At the DFT (PBEsol) level, Ir2NbZr2 in Immm, orthorhombic shows a mass density of 11.69 g/cc, an avg. NN distance rNN of 2.665 Å, a length of lattice vector a of 4.106 Å, a lattice constant b of 5.574 Å, a lattice parameter c of 8.191 Å and an average nearest-neighbor distance at the 3-coordinate Ir site of 2.556 Å.